With r²SCAN+U, we obtain for Ba2CoFe2O7 (P-421m) an energy gain of the lowest magnetic state found (collinear or noncollinear) over the trial's own order of 1.8 meV per magnetic atom, an energy gain of noncollinear order at fixed geometry of 1.7 meV per magnetic atom, an angle between the nearest non-collinear spins of 149 degrees, an energy gain of noncollinear order over the lowest collinear state of 1.8 meV per magnetic atom, an energy gain of noncoplanar order over the lowest coplanar or collinear state of 0.9 meV per magnetic atom and an energy of the FM state above the lowest magnetic order (collinear or noncollinear) of 275 meV per magnetic atom.

With r²SCAN+U, we obtain for F2 Ga1 Mn1 Na3 O3 (No. 156) an energy gain of the lowest magnetic state found (collinear or noncollinear) over the trial's own order of 20.6 meV per magnetic atom, an energy gain of noncollinear order at fixed geometry of 28.7 meV per magnetic atom, an angle between the nearest non-collinear spins of 120 degrees, an energy gain of noncollinear order over the lowest collinear state of 20.6 meV per magnetic atom, an energy gain of noncoplanar order over the lowest coplanar or collinear state of 0.0 meV per magnetic atom and an energy of the FM state above the lowest magnetic order (collinear or noncollinear) of 232 meV per magnetic atom.

With r²SCAN, we obtain for Fe1 O6 Os1 Sr2 (No. 87) an energy gain of the lowest magnetic state found (collinear or noncollinear) over the trial's own order of 0.0 meV per magnetic atom, an energy gain of noncollinear order at fixed geometry of 0.0 meV per magnetic atom, an energy gain of noncollinear order over the lowest collinear state of 0.0 meV per magnetic atom, an energy gain of noncoplanar order over the lowest coplanar or collinear state of 0.0 meV per magnetic atom, an energy of the FM state above the lowest magnetic order (collinear or noncollinear) of 161 meV per magnetic atom and a magnetization allowing for noncollinear spins of 0.00 T.

With r²SCAN+U+rVV10, we obtain for I4 Mn1 Nb1 (No. 164) an energy gain of the lowest magnetic state found (collinear or noncollinear) over the trial's own order of 3.8 meV per magnetic atom, an energy gain of noncollinear order at fixed geometry of 8.0 meV per magnetic atom, an angle between the nearest non-collinear spins of 120 degrees, an energy gain of noncollinear order over the lowest collinear state of 3.8 meV per magnetic atom, an energy gain of noncoplanar order over the lowest coplanar or collinear state of 0.0 meV per magnetic atom and an energy of the FM state above the lowest magnetic order (collinear or noncollinear) of 74 meV per magnetic atom.